Computed values

[PBEsol] tetragonal RuAl5 (I4/mcm), Pd_{Ru} defect, 1 out of 8: density of states within about 0.4 eV of the Fermi level = 0.418 states/eV per atom
[HSE06] orthorhombic V2Pt (Fmmm), (001) surface, 17.6 Å thick (remark: doubtful: it includes the strain energy of another functional's geometry): surface energy = 3.54 J/m²